First-principles data

compound & space group & theory & colour CIELAB (L*) & colour CIELAB (a*) & colour CIELAB (b*) & colour CIELAB (C*) \\
\hline
ScZn$_2$Ga & P4/mmm & r2SCAN & 79 & 0.00 & -4 & 4 \\
NiAlTe & R3m & r2SCAN+rVV10 & 70 & 6 & 1 & 6 \\
Y2Ir3CuGa4 & P-4m2 & r2SCAN & 77 & 6 & -1 & 6 \\
HfTaCr & Imma & r2SCAN & 83 & -2 & 5 & 5 \\
CaLa$_2$Sn$_5$ & Cmcm & r2SCAN & 80 & 1 & 3 & 3 \\
SmRh$_6$Ge$_4$ & P$\bar{6}$m2 & r2SCAN & 77 & 2 & 0.00 & 2 \\
Ti$_2$BiAs & P6$_3$/mmc & r2SCAN & 75 & -3 & -4 & 5 \\
ZrCu$_2$Al$_5$ & I4/mmm & r2SCAN & 79 & -1 & 1 & 1 \\
BaRuN$_3$ & Cmcm & r2SCAN & 77 & 1 & 7 & 7 \\
CaCuIn & P$\bar{6}$2m & r2SCAN & 84 & -4 & 14 & 14 \\
Y$_4$Ag$_2$In$_5$ & P2/m & r2SCAN & 76 & 1 & 0.00 & 1 \\
ScZr$_2$Pt$_9$ & P4/mmm & r2SCAN & 80 & 2 & -4 & 5 \\